DFT results

r²SCAN gives a neutral C interstitial in C<sub>5</sub>GeSi<sub>4</sub>Sn<sub>2</sub> (Cm) (supercell size: 36 atoms) a D(E) averaged from about 0.4 eV below to about 0.4 eV above E<sub>F</sub> of 0.101 states/eV per atom.
WC gives Lu8Te (P-62m) a D(E) averaged from about 0.4 eV below to about 0.4 eV above E<sub>F</sub> of 1.060 states/eV per atom.
PBE predicts that WTiC2 (P-6m2) has a D(E) averaged from about 0.4 eV below to about 0.4 eV above E<sub>F</sub> of 0.385 states/eV per atom.
PBE predicts that HfMoSi (Pnma) has a D(E) averaged from about 0.4 eV below to about 0.4 eV above E<sub>F</sub> of 0.444 states/eV per atom.
TPSS gives a N-for-C substitution (site 5 of 8) in C<sub>8</sub>MoSi<sub>7</sub> (R3m) (12.5% N doping) a D(E) averaged from about 0.4 eV below to about 0.4 eV above E<sub>F</sub> of 0.216 states/eV per atom.
r²SCAN predicts that GeSiTaZr (Pmmm) has a D(E) averaged from about 0.4 eV below to about 0.4 eV above E<sub>F</sub> of 0.463 states/eV per atom.
LDA predicts that PdPtZn<sub>2</sub> (Pmmm) has a D(E) averaged from about 0.4 eV below to about 0.4 eV above E<sub>F</sub> of 0.208 states/eV per atom.
PBE predicts that a neutral As vacancy defect in AsNbPTa (Imm2) (supercell size: 36 atoms) has a D(E) averaged from about 0.4 eV below to about 0.4 eV above E<sub>F</sub> of 0.331 states/eV per atom.